First-principles data

* Zr2V3Ru intermetallic in P6_3/mmc, (10-10) slab, 9.0 Å slab: DFT-r2SCAN density of states within about 0.2 eV of the Fermi level 1.184 states/eV per atom
* TiMo2Al2 intermetallic in P4/mbm, (100) slab, 10.1 Å slab: DFT-HSE06 density of states within about 0.2 eV of the Fermi level 0.400 states/eV per atom
* FePt (iron platinum) in C2/m, (100) slab, 4.3 Å slab: PBEsol+SOC density of states within about 0.2 eV of the Fermi level 1.008 states/eV per atom, largest spin moment on one atom 2.976 μB, largest orbital moment on one atom, in size 0.064 μB
* Ni5Al intermetallic in P-62m, (10-10) slab, 7.4 Å slab: r2SCAN+rVV10 density of states within about 0.2 eV of the Fermi level 0.966 states/eV per atom, spin polarisation near the Fermi level -51.70 %, largest spin moment on one atom 0.705 μB